Simulation summary

Within r2SCAN, the C<sub>O</sub> defect in β-gallia (O site (4 × Ga, 1.87–2.07 Å), q = -2) (remark: such values missed their lab check) is found to have an initial-state O 1s binding-energy shift from the perfect crystal (one atom 2.7 Å from the defect's centre) of -1.24 eV, an initial-state O 1s binding-energy shift from the perfect crystal (mean over 2 atoms 2.8 Å from the defect's centre) of -1.42 eV, an initial-state O 1s binding-energy shift from the perfect crystal (mean over 4 atoms 3.0 Å from the defect's centre) of -0.92 eV, an initial-state O 1s binding-energy shift from the perfect crystal (mean over 2 atoms 3.1 Å from the defect's centre) of -0.86 eV and an initial-state O 1s binding-energy shift from the perfect crystal (mean over 2 atoms 3.2 Å from the defect's centre) of -0.94 eV.
V<sub>Sr</sub>–V<sub>O</sub> in antiferrodistortive strontium titanium oxide (charge 0, on the O site with 2 Ti at 1.96 Å and 4 Sr at 2.67 to 2.85 Å) was studied in r2SCAN (remark: such values missed their lab check), where its initial-state O 1s binding-energy shift from the perfect crystal (mean over 2 atoms 2.4 Å from the defect's centre) equals 0.17 eV, its initial-state O 1s binding-energy shift from the perfect crystal (mean over 2 atoms 2.5 Å from the defect's centre) equals 0.18 eV, its initial-state O 1s binding-energy shift from the perfect crystal (one atom 3.2 Å from the defect's centre) equals 0.16 eV, its initial-state O 1s binding-energy shift from the perfect crystal (one atom 3.4 Å from the defect's centre) equals 0.02 eV, its initial-state O 1s binding-energy shift from the perfect crystal (mean over 2 atoms 3.5 Å from the defect's centre, the lower in value of 2 sorts there) equals 0.04 eV and its initial-state O 1s binding-energy shift from the perfect crystal (one atom 3.5 Å from the defect's centre, the higher in value of 2 sorts there) equals 0.08 eV.